Calculated properties

disodium tin trioxide in #15 by r²SCAN => mean nearest-neighbour (NN) distance of sodium for a coordination number of 5 2.365 Å
Cs2KNa3H4F2 in C2 by r²SCAN => mean nearest-neighbour (NN) distance of sodium for a coordination number of 5 2.346 Å, mean nearest-neighbour (NN) distance of potassium for a coordination number of 5 2.554 Å